crystal; symmetry; case; method; remark; formation energy E_f of the defect with charge +1 for a Fermi level at the top of the valence band [eV]; formation energy E_f of the defect with charge -1 for a Fermi level at the top of the valence band [eV]
hexagonal SiC; P6_3mc; B replacing Si, Wyckoff position 2b at (1/3, 2/3, 0.06), growth conditions that minimize the defect formation energy; r2SCAN with HSE06 band edges; further charges may be stable; 2.82; 2.95